Computed values

## orthorhombic ordered Mg₀.₂₅Cd₀.₇₅F₂ (Immm)
PBEsol results
remark: without LO-TO splitting
highest phonon wavenumber at q = 0 (without LO–TO splitting): 472 cm^-1

## orthorhombic LiSi₂P₃ (Imm2)
HSE06 results
remark: without LO-TO splitting
highest phonon wavenumber at q = 0 (without LO–TO splitting): 536 cm^-1